Computed values

formula; space group; functional; ΔE_f [eV/atom]
cobalt digermanide (CoGe2); Cmce; SevenNet-l3i5 (machine-learned potential); -0.2
NiCu; P-6m2; PET-OMat-S (machine-learned potential); 0.0
ordered VTa0.5Nb0.5C2; C2/m; PBEsol; -0.6
CoNiCuIn; F-43m; PET-OMat-S (machine-learned potential); 0.2